ScRu2Sb (Fm-3m) | GGA-PBEsol | total magnetic moment per atom: 0.00 μB per atom